DFT results

α-cristobalite SiO2(101) with 4.9 single silanols per nm², band of the O-H stretch of OH bonded to Ga (2 modes per cell) at the reacting site before the step Ga-O-H* + HfCl4 → Ga-O-HfCl3* + HCl (earlier: GaMe3 binds at O-H and loses Me as CH4, then H2O replaces the grafted group's Me with OH, releasing CH4 (twice)), 1.6 nm² cell
functional: r2SCAN+rVV10
remark: not checked against measurements
infrared intensity (per cell, field normal to the surface): 35 km/mol